First-principles data

r²SCAN run on Rb5KAu6 in Immm finished: volume = 33.6 Å³/atom
r²SCAN shifted to the HSE06 gap run on uranyl chloride (UO2Cl2) in Pnma, no. 62 finished: refractive index at 589 nm (along a) = 1.97, refractive index at 589 nm (along b) = 2.23, refractive index at 589 nm (along c) = 1.98
r²SCAN+rVV10 run on PuOCl4 in I4/m finished: electron mass (in the ab plane) = 9.7 m_e, electron mass (along c) = 5.2 m_e
r²SCAN+rVV10 run on CsPaTe2Cl in P21/m finished: field gradient Vzz (Cs) = -5.75 ×10²¹ V/m², field gradient's asymmetry (Cs) = 0.20, quadrupole coupling size (Cs) = 0.477 MHz, highest NQR line (Cs) = 0.102 MHz, field gradient Vzz (Cl) = 2.59 ×10²¹ V/m², field gradient's asymmetry (Cl) = 0.56
r²SCAN + SOC run on CsBa2Mn2F11 in I4/mmm, no. 139 finished: magnetic anisotropy constant = 0.78 MJ/m³, magnetic anisotropy energy = 0.67 meV per magnetic atom
r²SCAN+U run on CsCoRe2O8 in C2/m, no. 12 finished: effective density of valence states at 300 K = 1.6e+20 per cm³, distance to the next valence band of its spin = 0.05 eV, distance to the valence top of the other spin = 1.23 eV
r²SCAN run on Sc2Mg3Pd4 in P-3m1, no. 164 (remark: elastically unstable) finished: density = 6.27 g/cm³
r²SCAN run on KBeMnS3 in Cmcm, no. 63 finished: mean electron effective mass = 1.30 m_e
r²SCAN run on SrIrAl2 in Cmcm finished: interband ε2 (3 eV) = 6.3, interband ε2 (5 eV) = 5.0
HSE06 run on Ba2SrIr3O12 in Cm finished: calculated least direct gap = 0.31 eV
r²SCAN+rVV10 run on NaTl5I6 in C2/m finished: electrons per atom (filled shells, Tl 6s) = 2.0, band centre from the valence band top (filled shells, Tl 6s) = -4.13 eV, electrons per atom (filled shells, Tl 6p) = 0.9, electrons per atom (filled shells, I 5p) = 5.3, band centre from the valence band top (filled shells, I 5p) = -1.65 eV
r²SCAN+rVV10 run on Sb2Te5 in C2/m, no. 12 finished: elastic constant (C11) = 10.6 GPa, elastic constant (C12) = 3.8 GPa, elastic constant (C13) = 0.9 GPa, elastic constant (C22) = 67.6 GPa, elastic constant (C23) = 16.9 GPa, elastic constant (C33) = 16.7 GPa
r²SCAN+rVV10 run on Cs2Hg6S7 in P42nm finished: electron density of states mass = 0.19 m_e, effective density of conduction states at 300 K = 2.1e+18 per cm³, distance to the next conduction band = 1.00 eV, hole mass = 0.85 m_e, hole density of states mass = 1.8 m_e, effective density of valence states at 300 K = 6.1e+19 per cm³
r²SCAN+rVV10 run on Na3Bi2VSe6 in C2/m finished: formation energy = -0.93 eV/atom
r²SCAN run on Ba3(CO3)Cl4 in Pnma, no. 62 finished: hole mass (along a) = 1.6 m_e
r²SCAN run on IrZn3 in Pmmn, no. 59 finished: states at the Fermi level = 0.33 per eV per atom
r²SCAN run on Sr2Pt3Si5 in Ibam, no. 72 finished: permittivity at 633 nm (ε1) = -1.6, permittivity at 633 nm (ε2) = 14
r²SCAN run on Sc3Ru2Ir in P4/mmm, no. 123 finished: elastic constant (C11) = 278 GPa, elastic constant (C12) = 103 GPa, elastic constant (C13) = 102 GPa, elastic constant (C33) = 280 GPa, elastic constant (C44) = 57.3 GPa, elastic constant (C66) = 61.4 GPa
r²SCAN run on La4Ag2GaAl in R-3m, no. 166 finished: electrons per atom (filled shells, La 5d) = 2.1, band centre from the Fermi level (filled shells, La 5d) = -1.77 eV, electrons per atom (filled shells, La 4f) = 0.1, band centre from the Fermi level (filled shells, La 4f) = -1.17 eV, electrons per atom (filled shells, Ag 4d) = 9.7, band centre from the Fermi level (filled shells, Ag 4d) = -4.96 eV
r²SCAN run on Ca2Pt6Ge in C2/m, no. 12 finished: reflectance (450 nm) = 53 %, reflectance (550 nm) = 59 %, reflectance (633 nm) = 65 %, reflectance (650 nm) = 65 %
r²SCAN+rVV10 run on CsRbAg2HfTe4 in P2 finished: volume = 35.2 Å³/atom
r²SCAN run on VMnRuZn in F-43m finished: states at the Fermi level = 0.72 per eV per atom
r²SCAN run on BaAuZn in Immm, no. 71 finished: calculated band gap with spin-orbit coupling = 0.00 eV
r²SCAN run on In8IrO8 in Fm-3m, no. 225 finished: states at the Fermi level per eV per atom of its element (In 5s) = 0.25, states at the Fermi level per eV per atom of its element (In 5p) = 0.37, states at the Fermi level per eV per atom of its element (Ir 5d) = 0.059, states at the Fermi level per eV per atom of its element (O 2p) = 0.31